Computed values

With PET-OMat-S (machine-learned potential), we obtain for Re substituting for Mo in MoTaS4 (space group P-6m2) (1/4 substitution) (remark: doubtful: it includes the strain energy of another functional's geometry) a substitution energy of 1.44 eV.

Calculations on Pt substituting for Pd in Cd3Pd (space group Pm-3m) (1/8 substitution) with PBEsol yield a substitution energy of 0.17 eV.

Calculations on Cd substituting for Al (site 2 of 4) in Al2InN3 (space group P3m1) (1/12 substitution) with r2SCAN+D4 (remark: doubtful: it includes the strain energy of another functional's geometry) yield a substitution energy of 5.29 eV.

Calculations on Cl substituting for F in AuKF4 (space group I4/mcm) (1/16 substitution) with revPBE (remark: doubtful: it includes the strain energy of another functional's geometry) yield a substitution energy of 1.48 eV.

Calculations on Se substituting for As (next to 1 Al and 3 Ga) in CuPt-ordered AlGaAs2 (space group R3m) (1/14 substitution) with PBE (remark: doubtful) yield a substitution energy of 0.37 eV.

With PBEsol, we obtain for S substituting for Sb in InAlPSb (space group R3m) (1 in 7) (remark: doubtful: it includes the strain energy of another functional's geometry) a substitution energy of -1.22 eV.

Calculations on Cd substituting for Al (site 2 of 4) in Al4Se3S (space group P3m1) (1 in 16) with PBE+D3(BJ) (remark: doubtful) yield a substitution energy of 1.25 eV.

Calculations on Pb substituting for Al in AlGa3O6 (space group R3) (1/4 substitution) with MACE-MPA-0+D3(BJ) (machine-learned potential) yield a substitution energy of 7.05 eV.

Calculations on N substituting for O (next to 1 Ti) in TiZrBa2O6 (space group P4mm) (1/24 substitution) with SevenNet-l3i5 (machine-learned potential) yield a substitution energy of 5.03 eV.

With PBEsol+D3(BJ), we obtain for Ge substituting for P (site 1 of 5) in Ga6P5As (space group P3m1) (1/15 substitution) (remark: doubtful: it includes the strain energy of another functional's geometry) a substitution energy of 1.48 eV.

With SCAN, we obtain for Ga substituting for Ge in GeSi3C3Sn (space group P3m1) (1 in 4) (remark: doubtful: it includes the strain energy of another functional's geometry) a substitution energy of -0.33 eV.

With PBEsol, we obtain for Ag substituting for Ti in Ti2Zr3Si3 (space group P63/mcm) (1/8 substitution) a substitution energy of 2.11 eV.

With PET-MAD-S 1.6 (machine-learned potential), we obtain for Zn substituting for Ga in Zr2Ga (space group I4/mcm) (1 in 8) a substitution energy of 0.94 eV.

With PBEsol, we obtain for P substituting for S (3-fold site) in Sr2MgB2S6 (space group C2/m) (1 in 18) a substitution energy of 2.31 eV.

Calculations on Hg substituting for Al (site 1 of 2) in Al4GaSb5 (space group Cm) (1/12 substitution) with PBEsol yield a substitution energy of 0.78 eV.

Calculations on Si substituting for P in InPS4 (space group I-4) (1/5 substitution) with PBEsol (remark: doubtful: it includes the strain energy of another functional's geometry) yield a substitution energy of 0.06 eV.

Calculations on Ga substituting for Zn in ZnMgF4 (space group Cmmm) (biaxial ε∥ = -2% on (001) ≡ {001}_tet, doping level 1/4) with SevenNet-0 (machine-learned potential) yield a substitution energy of 0.60 eV.

Calculations on B substituting for Si in β-Si3N4 (space group P63/m) (1/12 substitution) with PBE (remark: doubtful: it includes the strain energy of another functional's geometry) yield a substitution energy of 2.16 eV.

With MACE-MPA-0 (machine-learned potential), we obtain for Cl substituting for Se in chalcopyrite AlCuSe2 (1/16 substitution) a substitution energy of 0.44 eV.

Calculations on La substituting for Y in AlYO3 (space group Imma) (1/8 substitution) with PBE (remark: doubtful: it includes the strain energy of another functional's geometry) yield a substitution energy of 0.46 eV.

Calculations on N substituting for O (site 4 of 6) in La3YO6 (space group P3m1) (1 in 18) with PBEsol yield a substitution energy of 5.48 eV.

Calculations on As substituting for Ge (next to 1 Ge and 3 Si) in GeSi2 (space group P1) (1 in 8) with r2SCAN (remark: doubtful: it includes the strain energy of another functional's geometry) yield a substitution energy of 0.49 eV.

Calculations on C substituting for N in BN (space group Fmm2) (+0.75% biaxial strain in the (010) plane, 1/12 doping) with LDA (remark: doubtful: it includes the strain energy of another functional's geometry) yield a substitution energy of 4.77 eV.

With r2SCAN, we obtain for Al substituting for Ge in Sn5Ge3 (space group P-43m) (1/12 substitution) (remark: doubtful) a substitution energy of 0.09 eV.

With PBEsol, we obtain for Zr substituting for Nb in NbTiSi4 (space group F222) (1/6 substitution) a substitution energy of 0.13 eV.

With r2SCAN, we obtain for Au substituting for Mg (next to 4 In and 8 Mg) in InAgMg6 (space group P4/mmm) (1/24 substitution) (remark: doubtful: it includes the strain energy of another functional's geometry) a substitution energy of -0.64 eV.

With PET-OMat-S (machine-learned potential), we obtain for P substituting for Ge (next to 1 Ge and 3 Sn) in SnGe3 (space group R3m) (1/21 substitution) a substitution energy of -0.18 eV.

Calculations on Mn substituting for Cu (site 1 of 2) in famatinite-type Cu3AsSe4 (1/12 substitution) with MACE-MPA-0 (machine-learned potential) yield a substitution energy of -0.48 eV.

With PET-MAD-S 1.6 (machine-learned potential), we obtain for P substituting for S in HgCdSTe (space group R3m) (1/7 substitution) a substitution energy of 1.01 eV.

With MACE-MPA-0 (machine-learned potential), we obtain for Bi substituting for Hg in Al2HgS4 (space group I41/amd) (1/4 substitution) a substitution energy of 0.95 eV.

With SevenNet-l3i5 (machine-learned potential), we obtain for Te substituting for As in Al3N2As (space group Cm) (1/5 substitution) a substitution energy of 0.99 eV.

Calculations on Si substituting for As (next to 2 Al and 2 Ga) in AlGa2As3 (space group P2) (1/12 substitution) with PBEsol (remark: doubtful: it includes the strain energy of another functional's geometry) yield a substitution energy of 1.69 eV.